First-principles data

HSE06@PBE gives sodium antimonate (NaSbO3) (space group #63) (under uniaxial strain of -1% in the [010] direction) a calculated electronic band gap of 2.59 eV. As measured, unstrained NaSbO3 (ilmenite, R-3) has a band gap of 3.6 eV.